Calculated properties

According to HSE06 + one-dimensional multiphonon theory, a pair made of substitutional Mg on the Ga site and substitutional Be on the Ga site in GaN (spin state with total moment 1 μB for defect charge +1 and 0 μB for defect charge 0) (remark: one charge is never the lowest (negative U); the spin is unsure; other routes probably dominate; such values missed their lab check badly, and real capture can be far faster) has a direct non-radiative multiphonon capture cross-section for electrons at 300 K, defect initially in charge state +1 of 1.1e-20 cm², a direct non-radiative multiphonon capture cross-section for electrons at 150 K, defect initially in charge state +1 of 4.8e-21 cm², a direct non-radiative multiphonon capture cross-section for electrons at 450 K, defect initially in charge state +1 of 4.7e-20 cm², an electron trapping coefficient at 300 K via direct multiphonon emission, trap charge state +1 prior to capture of 2.9e-13 cm³/s and a thermal activation energy of σn near 300 K, electron capture at q = +1 of 0.07 eV. According to PBEsol ΔSCF on r2SCAN+rVV10 geometries, an N atom (in CH5GaN; bonded to 2 H and Ga; accepting an H bond from O) of the adsorbed product of the step O-GaMe2* + NH3 → O-GaMe(NH2)* + CH4 (earlier: GaMe3 binds at O-H and loses Me as CH4) on silanol-terminated SiO2 (α-cristobalite, (101) face) with 4.9 single ≡Si–OH sites per nm² (coverage 0.61 × 10¹⁴ cm⁻²) (remark: its lab check passed, but had no case like this; the product may have lower forms) has an EB(N 1s) (adsorbate-free surface E_vac = 0, calibrated to one experimental line) of 404.51 eV. According to r2SCAN+rVV10//rev-vdW-DF2, Al(CH3CH(CH2)CH3)Cp adsorbed on Al/Cu-terminated η2-CuAl(001) (axes b < c < a) (remark: the same calculation in rev-vdW-DF2 missed its lab check) has a formation energy (reference species: Al(s), CH4(g), H2(g)) of 8.29 eV. According to ωB97M-V/C-PCM//B3LYP-D4, acid hydrolysis of the Si–N bond in the silicon nitride cluster model Si(NH2)3-NH2 by H3O⁺ in aqueous solution (with 1 more explicit water and 1 M etchant, adduct-forming associative path) (remark: this method missed its lab check; the change with temperature is unreliable; with so few waters the barrier may be far off; ωB97M-V's Si-N barriers are far below those from measured etch rates) has a base-10 logarithm of the per-bond Eyring rate in s⁻¹ at 80 °C and an etchant concentration of 1 mol L⁻¹ of 8.0 and a base-10 logarithm of the per-bond Eyring rate in s⁻¹ at 160 °C and an etchant concentration of 1 mol L⁻¹ of 8.6. According to DFT-r2SCAN, an O atom (bonded to 1 In, 1 Ga and 1 Zn at 1.83 to 2.08 Å) in amorphous oxide with a metal composition of In:Ga:Zn = 1:2:1 (non-defective cell, melt-quench realization 6) (remark: such values missed their lab check; a learned potential made the glass) has a ¹⁷O quadrupole coupling C_Q (eQV_zz/h) of 6.19 MHz and a ηQ of 0.35. According to r2SCAN+rVV10, the Mo/o-HfO2/Mo stack in short circuit ((001)-oriented Pca2_1 film, (110)-oriented metal) (8 cation planes thick, bcc Mo strained to fit the film, abrupt single-domain model, polarization counted from cubic fluorite, with 1/2 O removed for each outermost cation at its top interface, polarized toward the top interface, at the interface that the polarization points toward) (remark: not checked against measurements; the film reconstructed here) has an interfacial separation (outermost film cations to first electrode plane) of 2.43 Å, a buckling of the interfacial electrode plane of 0.32 Å, a net Bader charge on the half of the electrode adjacent to the interface of -2.05 e/nm², a mean Bader charge on the outermost oxygen atoms of the film of -1.27 e and a greatest out-of-plane protrusion of the film's O atoms past its interfacial cation layer of 0.69 Å. At the DFT-r2SCAN level, a pair made of substitutional Ge on the Si site and substitutional B on the Si site in 4H-SiC (polytype 4H, defect charge -1, Si position with 4-fold C coordination at 1.89-1.90 Å) shows a Bader charge on a single Si atom at 3.4 Å from the defect centre of 2.76 e, an average Bader charge of 4 Si atoms 4.0 Å from the defect center of 2.75 e and a Bader charge on a single Si atom at 4.5 Å from the defect centre of 2.75 e. According to r2SCAN+rVV10//rev-vdW-DF2, dissociation of adsorbed Ir(hfac)(CO)2 into adsorbed Ir(hfac)(CO) and adsorbed CO on Ir(111) carrying 11.2 preadsorbed Al atoms per nm² (1.61 nm² cell, hfac: hexafluoroacetylacetonate) (remark: the same calculation in rev-vdW-DF2 missed its lab check on clean surfaces' barriers; the surface itself rearranges; the search may have missed a lower arrangement of the layer; it binds differently on the clean surface) has a TS energy shift, covered minus clean surface, gas-referenced of -2.21 eV. At the r2SCAN with a full core hole level, an O atom (neighbours Ga at 1.82 Å (which has 4 O), In at 2.10 Å (4 O), In at 2.14 Å (5 O); 2.39 Å from the defect) at an O vacancy (charge 0; the missing O was bonded to 2 In and 1 Ga; nearest metals Ga at 1.6 Å, In at 1.8 Å, In at 2.5 Å, In at 3.3 Å and In at 3.5 Å) in amorphous oxide with a metal composition of In:Ga:Zn = 4:1:1 (remark: such values missed their lab check; a learned potential made the glass) shows an O K-edge XANES onset shift (same atom, with defect minus without) of -0.30 eV and a change in oxygen K-edge X-ray absorption centroid energy from that of the same atom without the defect of -0.25 eV. At the DFT-HSE06 level, an O vacancy near the interface of HfO2/SiO2 on Si(001) (model 2) (1.0 Å into a-SiO2 from interface 3, where SiO2 meets HfO2 (second interface), site with 2 bonds to Si) (remark: one site in one model; shallow levels aren't counted) shows a stable defect charge state q from VBM to CBM of Si of 0.00 e. According to G0W0@ωB97X-D3(BJ)//ωB97X-D3(BJ), gaseous GeMe2I2 (name: diiododimethylgermane) has a BE of occupied level 1 (levels counted from the highest, degeneracies grouped) of 9.4 eV, a BE of occupied level 2 (levels counted from the highest, degeneracies grouped) of 9.7 eV, a BE of occupied level 3 (levels counted from the highest, degeneracies grouped) of 9.8 eV, a BE of occupied level 4 (levels counted from the highest, degeneracies grouped) of 11.2 eV, a BE of occupied level 5 (levels counted from the highest, degeneracies grouped) of 11.5 eV and a BE of occupied level 6 (levels counted from the highest, degeneracies grouped) of 11.9 eV. At the LDA on r2SCAN+rVV10 geometries level, a free-standing HfO2 slab (parent phase: polar orthorhombic Pca21, orientation: (111), cation layers: 5) (polarization along c, HCl adsorbed on both sides, 3 per side per 45 Å² surface cell) (remark: not checked against measurements; sensitive to the arrangement of H) shows a vacuum level difference between the polar faces (positive minus negative) of -2.07 eV.